- Co at the Σ3(112)[11̄0] symmetric tilt GB in fcc Rh, number of solute atoms per unit GB area = 1.41 nm⁻²: RPBE (remark: the same calculation in r2SCAN missed its lab check) segregation energy from its most stable site in bulk Rh (negative if bound) (most stable site) -0.11 eV